{"compound": "tetragonal Cd2SiTe4", "space_group": "I-4", "method": "r2SCAN meta-GGA", "volume [Å³ per atom]": 33.2}